Calculated properties

| Formula | System | Method | Remark | Result |
|---|---|---|---|---|
| zinc monoxide | Li at the Zn position, most stable geometry for each charge state | DD-r2SCAN | unreliable, as a carrier is only weakly bound; not checked against measurements | lowest principal value of the elastic dipole (positive if it expands the crystal) (charge 0) -5.3 eV; middle principal value of the elastic dipole (positive if it expands the crystal) (charge 0) -3.2 eV; highest principal value of the elastic dipole (positive if it expands the crystal) (charge 0) -2.8 eV |
| (0001)-oriented β-Si<sub>3</sub>N<sub>4</sub> with surface concentrations of 6.0 × 10¹⁴ NH<sub>2</sub>/cm² and 6.0 × 10¹⁴ NH/cm² | C atom (in C4H13N2Si; bonded to 3 H and N; one of 4 alike) of the adsorbed product of the step N-H* + SiH(NMe2)3 → N-SiH(NMe2)2* + HNMe2, surface coverage 0.67 nm⁻² | PBEsol ΔSCF on r2SCAN+rVV10 geometries | its lab check passed, but had no case like this; the product may have lower forms | core-level C 1s binding energy (from the vacuum level of the adsorbate-free surface, calibrated to one measured line) 290.19 eV |